Calculated properties

With DFT (r2SCAN), we obtain for Na4Li3Mo3O12Cl (P-43n) an E_form of -2.2 eV/atom.
Calculations on AlTi₂C (R3̄m, No. 166) with DFT (r2SCAN) yield a magnetic moment per atom of 0.0 μB/atom.
With DFT (r2SCAN), we obtain for Zr₅C₄N (R3̄m, No. 166) a magnetic moment per atom of 0.0 μB/atom.
Calculations on the (0001) facet of Ga₃In₂O₇ (R3̄m, No. 166) with DFT (r2SCAN) yield a specific surface energy of 0.0 J/m².
With r²SCAN+DMFT at 600 K with no U on the anions, we obtain for Mn₂CuTe₃ (Imm2, No. 44) (double counting: following, bands: r2scan, kelvin: 600, wavelength: 5000) a PM-phase bandgap E_g in the DMFT calculation of optical spectra of 0.0 eV, a reflectivity at 5000 nm (DMFT) of 81 %, an α(5000 nm) from DMFT of 20.9 per μm, a DMFT optical spectral weight below 0.5 eV relative to band theory of 85 %, a DMFT solar absorptance of a flat metal surface of 74 % and a light transmittance τ_v (metal film, thickness 10 nm, DMFT) of 81 %.
Calculations on BeHfB (P6̄m2, No. 187) with r²SCAN+rVV10 yield a cell volume per atom of 11 Å³/atom.
With DFT (r2SCAN), we obtain for LaBaTlSi₃O₉ (P1̄, No. 2) a K_0 of 62 GPa.
With r²SCAN+rVV10, we obtain for GaLiSb₄ (F222, No. 22) a modulus of elasticity in shear of 14 GPa and an E-modulus of 37 GPa.